A neutral vacancy on the Nb sublattice (V_Nb) in NbIrB3 [Cmcm] was studied in r²SCAN, where its change in net spin moment caused by a single vacancy equals 0.00 Bohr magnetons.